crystal & symmetry & theory & result \\
\hline
La4S3 & R-3m & r²SCAN+rVV10 & La 5d contribution to N(EF) in states per eV per La atom 0.59; La 4f contribution to N(EF) in states per eV per La atom 0.11; S 3p contribution to N(EF) in states per eV per S atom 0.044 \\
NiPd3 & No. 25 & DFT-r2SCAN & Ni 3d contribution to N(EF) in states per eV per Ni atom 1.24; Pd 4d contribution to N(EF) in states per eV per Pd atom 0.91 \\
BaSr2Zn & No. 99 & DFT-r2SCAN & Ba 5d contribution to N(EF) in states per eV per Ba atom 0.88; Sr 4d contribution to N(EF) in states per eV per Sr atom 0.56; Zn 3d contribution to N(EF) in states per eV per Zn atom 0.006 \\
BiCrS2 & No. 13 & DFT-r2SCAN & Bi 6s contribution to N(EF) in states per eV per Bi atom 0.031; Bi 6p contribution to N(EF) in states per eV per Bi atom 0.36; Cr 3d contribution to N(EF) in states per eV per Cr atom 0.031; S 3p contribution to N(EF) in states per eV per S atom 0.018 \\